Calculated properties

KRbLaYTe₃S (space group Pm); PBEsol; polycrystalline longitudinal elastic wave velocity vl: 3.362 km s⁻¹; S-wave velocity of the polycrystalline material: 1.916 km s⁻¹; Debye temperature from elastic wave velocities: 194.3 K
AgTaCl₆ (silver tantalum chloride) (space group R-3), (0001) in-plane biaxial strain of +1.5%, no out-of-plane cell relaxation; PET-OMAD-S+D3(BJ) (machine-learned potential); lowest zone-center optical phonon frequency (negative if imaginary): 50.95 cm-1